AlGaInSb3 (P3m1, trigonal), neutral Sb interstitial (Sb_i), 24-atom supercell, referenced to the pure elements
functional: rev-vdW-DF2
remark: doubtful: it includes the strain energy of another functional's geometry
formation energy: 2.4 eV

NbTaLu2O8 (P2, monoclinic), neutral O-site vacancy (V_O) (site 1 of 4), 24-atom supercell, referenced to the pure elements
functional: MACE-MPA-0+D3(BJ) (machine-learned potential)
formation energy: 6.2 eV

SnZrBa2O6 (P4/mmm, tetragonal), neutral Ba-site vacancy (V_Ba), 30-atom supercell, referenced to the pure elements
functional: SevenNet-0 (machine-learned potential)
formation energy: 8.0 eV

Ga3InZn2O8 (R-3m, rhombohedral), neutral O-site vacancy (V_O) (next to 3 Ga and 1 Zn), 28-atom supercell, referenced to the pure elements
functional: SevenNet-0 (machine-learned potential)
formation energy: 5.2 eV

stishovite (SiO2) (P42/mnm), neutral Si vacancy, 24-atom cell, O-rich
functional: SevenNet-l3i5 (machine-learned potential)
formation energy: 6.4 eV

Hf3S4Se2 (P3m1, trigonal), neutral Se-site vacancy (V_Se) (site 1 of 2), 36-atom supercell, referenced to the pure elements
functional: PET-OMat-S+D3(BJ) (machine-learned potential)
formation energy: 3.4 eV

TiZrHf2O8 (C2/m, monoclinic), neutral Hf-site vacancy (V_Hf), 36-atom supercell, referenced to the pure elements
functional: DFT-PBE
formation energy: 16.4 eV

HfTaCN (R3m), neutral C-on-N antisite, 28-atom cell, from the pure elements
functional: PET-OMat-S (machine-learned potential)
formation energy: 1.1 eV